Calculations on a neutral vacant Re site (VRe) in ReSTe in I-4m2 (24-atom cell, from the pure elements) with PBE yield a defect formation enthalpy ΔH<sub>f</sub> of 2.20 eV.